Compound	Symmetry	Functional	Bare plasma frequency ω_pl [eV]	rms electron group velocity at E_F [×10⁵ m/s]	ρλ [×10⁻¹⁶ Ω m²]	min. plasma freq. [eV]	ħω_p (max) [eV]	Resistivity × MFP along the best axis [×10⁻¹⁶ Ω m²]
CoMnZrSi2	I-4m2, #119	DFT (r2SCAN)	3.53	4.45	18.7	3.44	3.72	17.7
LaMgSn	Pnma	DFT (r2SCAN)	2.18	3.37	40.2	1.77	2.49	34.2